{"compound": "orthorhombic VIrB3", "space_group": "Cmcm, orthorhombic", "method": "DFT (r2SCAN)", "mean interband ε″ (800–2500 nm)": 38}
{"compound": "tetragonal TiRhCuZn", "space_group": "I-4m2, tetragonal", "method": "DFT (r2SCAN)", "mean interband ε″ (800–2500 nm)": 37}
{"compound": "rhombohedral BaCu12Si6", "space_group": "R-3m, rhombohedral", "method": "DFT (r2SCAN)", "mean interband ε″ (800–2500 nm)": 43}
{"compound": "YTaPd6", "space_group": "P4/mmm", "method": "DFT (r2SCAN)", "mean interband ε″ (800–2500 nm)": 19}